{"compound": "the first transition state in the aqueous cleavage of the Si-O bond of Si(CH2Cl)(OH)2-OSiH3 (a cluster model of a low-k film or a silane's monolayer) by HF", "system": "3 further explicit waters, etchant at 1 mol/L, associative path; at this point: Si-F forms and 2 H transfers", "method": "B3LYP-D4/C-PCM", "Si-O distance (bond to the leaving group) [Å]": 1.697, "magnitude of the imaginary frequency [cm-1]": 308, "Si-F distance (forming bond) [Å]": 1.926, "angle between the forming bond and the bond to the leaving group [degrees]": 176}
{"compound": "second intermediate in the aqueous cleavage of the Si-O bond of SiF2-O in the ring SiF2O(SiH2O)2 (a cluster model of strained SiO2) by water", "system": "3 further explicit waters, in pure water, associative path; at this point: adduct", "method": "B3LYP-D4/C-PCM", "Si-O distance (bond to the leaving group) [Å]": 1.755}
{"compound": "first transition state in the aqueous cleavage of the Si-O bond of Si(OH)3-OTi(OH)3 (a cluster model of a silicate of Ti) by acid hydrolysis with H3O⁺", "system": "3 further explicit waters, etchant at 1 mol/L, associative path; at this point: Si-O forms", "method": "B3LYP-D4/C-PCM", "Si-O distance (bond to the leaving group) [Å]": 1.641, "magnitude of the imaginary frequency [cm-1]": 146, "Si-O distance (forming bond) [Å]": 2.261, "angle between the forming bond and the bond to the leaving group [degrees]": 84}
{"compound": "second intermediate in the aqueous cleavage of the Si-O bond of Si(OH)3-OB(OH)3⁻ (a cluster model of borosilicate glass) by water", "system": "3 further explicit waters, in pure water, associative path; at this point: adduct", "method": "B3LYP-D4/C-PCM", "Si-O distance (bond to the leaving group) [Å]": 1.921}